Computed values

Compound, Symmetry, System, Functional, "Distance from the H atom to its nearest neighbour, Nb (charge +1) [Å]", Displacement of the H atom from the lattice site (charge +1) [Å], "Distance from the H atom to its nearest neighbour, Nb (charge 0) [Å]", Displacement of the H atom from the lattice site (charge 0) [Å]
B-niobium pentoxide, C2/c, "substitutional hydrogen impurity at the oxygen site, on the 8f site with 2 Nb neighbours at a mean 1.94 Å", DD-RSH-CAM, 1.92, 0.16, 1.93, 0.09